Calculated properties

At the WC level, Hf<sub>3</sub>Pd<sub>5</sub>(1 1 0) (space group P4/mmm) (9.6 Å thin film) (remark: doubtful: it includes the strain energy of another functional's geometry) shows a surface energy of 1.83 J/m2.

According to DFT-HSE06, the (001) surface of V11Ir (space group Immm) (18.7 Å film) (remark: doubtful: it includes the strain energy of another functional's geometry) has a surface energy of 2.98 J/m2.

According to DFT-PBEsol, Sc<sub>2</sub>Ru<sub>3</sub>Al(1 0 0) (space group Cmmm) (10.8 Å thin film) has a calculated band gap of 0.00 eV.

According to SevenNet-0 (machine-learned potential), Fe<sub>3</sub>Ir<sub>3</sub>Co<sub>8</sub> (space group Cmmm) has a volume of 11.5 Å³/atom.

According to DFT-r2SCAN, Mg<sub>5</sub>Pd<sub>4</sub>Ni(1 0 1) (space group P4/mmm) (11.8 Å thin film) has a mean distance to the nearest neighbour of 2.660 Å, a distance between the film's outermost nuclei of 11.32 Å and a shortest distance between two atoms of 2.560 Å.

At the DFT-HSE06 level, BaSbAsP (space group Cm) shows a formation energy of -0.66 eV/atom.

According to mTASK, a La-on-Hf substitution (La<sub>Hf</sub>) (site 4 of 4) in Hf<sub>4</sub>TaSe<sub>5</sub>Te<sub>5</sub> (space group P3m1) (on 1 of 12 sublattice sites) has a density of states within about 0.4 eV of the Fermi level of 0.202 states/eV per atom.

At the DFT-HSE06 level, Hf substituting for Ti in TiTaSn4 (space group I4/mcm) (1 in 4) shows a density of states within about 0.4 eV of the Fermi level of 0.426 states/eV per atom.

At the rVV10 level, As2SO (space group P-1) shows a formation energy of -0.43 eV/atom.

According to Stillinger-Weber (force field), HgZn<sub>2</sub>S<sub>3</sub> (space group P2<sub>1</sub>) (remark: without LO-TO splitting) has a highest zone-center phonon frequency of 459 cm-1.

At the DFT-HSE06 level, SrZrPI(11-20) (space group R3m) (8.1 Å thin film) (remark: doubtful) shows a calculated band gap of 0.30 eV.

At the PET-OMat-S (machine-learned potential) level, mu-Ta<sub>6</sub>Fe<sub>7</sub>(10-11) (12.3 Å thin film) shows a surface energy of 2.87 J/m2.